| Formula | Method | Lowest optical phonon at the zone centre (negative if imaginary) [cm⁻¹] | Mean electronic relative permittivity | Long-wavelength refractive index (mean over directions) | expt. |
|---|---|---|---|---|---|
| orthorhombic perovskite KNbO3 | r²SCAN+D3(BJ)-ATM | -48.33 | 4.956 | 2.226 | electronic permittivity 4.5 (single crystal, at 1060 nm, square of refractive index at 1.06 um), refractive index 2.2912 (single crystal, at 600 nm) |